Simulation summary

HSE06 predicts that O on N's site beside O on N's site in free-standing monolayer h-BN (remark: depends on the cell's size; a lower bound, as the guest's own compounds aren't counted; not checked against measurements) has a neutral defect formation energy (B-rich, O from O2 gas) of -4.46 eV and a neutral defect formation energy (N-rich, O from O2 gas) of 0.88 eV.

r2SCAN+rVV10 predicts that Fe on Mo's site beside a vacancy of Se in free-standing monolayer 2H-MoSe2 (remark: not checked against measurements) has a formation energy when neutral (from bcc Fe, bcc Mo and solid Se) of 4.68 eV.